Calculated properties

According to optB88-vdW//rev-vdW-DF2, the reaction PH* → H* + P* on Al/Cu-terminated θ-CuAl2(101) (remark: not checked against measurements) has a reaction energy (each species adsorbed separately) of -0.23 eV.
According to rev-vdW-DF2, Sn_3 cluster on monolayer MoTe2 (adsorbed without reacting with the surface) (remark: the same calculation in r2SCAN+rVV10 missed its lab check) has an energy of the heaped or upright form less the flat-lying form of 0.21 eV.
According to RPBE//r2SCAN+rVV10, the reaction RuCp2 → Ru(C5H5)* + C5H5* (dissociative adsorption) on Rh(111) surface, no adsorbates or surface termination groups (cell cross-section 0.99 nm² parallel to the surface) (remark: not checked against measurements; its electronic state is in doubt; r2SCAN+rVV10's magnetism here may be an artefact) has an adsorption energy before reaction (negative if bound) of 0.70 eV.
At the r²SCAN level, interstitial H near the Al2O3/InP(001) interface, the InP being In-terminated (0.7 Å into the amorphous Al2O3 from interface 2, the lower cation-terminated (001) face of InP against Al2O3, bonded to 1 O at charge +1, bonded to 1 In at charge -1, Fermi level at the VBM of InP, against H2 molecules) (remark: one site in one model; the H stays a proton, with its electrons on the stack's own atoms; not checked against measurements) shows a formation energy (charge 0) of 0.90 eV.
At the BEEF-vdW on rev-vdW-DF2 geometries level, an ordered monolayer of the phosphonic acid C8H19O3P (R-PO(OH)2 → RPO3H* + ½ H2, R = octyl) on bare CoSi2(111), ending in a Si-Co-Si trilayer (remark: this kind of calculation missed its lab check; at one density or more, a packing that reacted further is lower, so the layer may not last; at one density or more, a proton has passed between the heads, so the equation gives their average form; at one density or more, includes a rearrangement of the surface) shows a packing density with the lowest energy per molecule (out of 3.28 and 4.1) of 3.28 molecules/nm².
At the HSE level, interstitial H (charge 0; as H on metal; nearest metals Zn at 1.7 Å, Zn at 1.9 Å, Zn at 2.9 Å, Zn at 3.0 Å and Ga at 3.1 Å) in amorphous GaZnO_x (Ga/Zn = 1/2) (remark: not checked against measurements; a learned potential made the glass) shows an energy relative to the mean of the two neighbouring charge states (positive if this form is never stable, counting only the hydride at -1) of 2.26 eV.
At the r2SCAN+rVV10//rev-vdW-DF2 level, the reaction Ni(dmap)2* → Ni(dmap)* + dmap* on Al/Ni-terminated NiAl(110) precovered with 7.3 CH3 per nm² (1.64 nm² cell, dmap: 1-dimethylamino-2-propoxide) (remark: the same calculation in rev-vdW-DF2 missed its lab check on clean surfaces' barriers; the clean surface was searched harder than the layer; only an estimate, as no saddle converged; it binds differently on the clean surface; DFT didn't follow the whole path; the clean surface's value is doubtful) shows an energy of the transition state less that on the clean surface, both relative to the gas of 2.30 eV.
According to optB86b-vdW on r2SCAN geometries, an iridium substitutional on nitrogen (Ir_{N}) in Ta4N5 (I4/m) (lowest-energy inequivalent site, rich limits bounded by the elemental phases or spontaneous vacancy formation, competing compounds not considered) (remark: not checked against measurements) has a solution energy (Ta-rich, Ir from bulk Ir) of 1.93 eV and a solution energy (N-rich, Ir from bulk Ir) of 3.97 eV.